DFT results

## AgMnCl4 (P21/c)
r2SCAN+U+rVV10 results
density: 3.77 g/cm³
states at Fermi level: 0.347 per eV per atom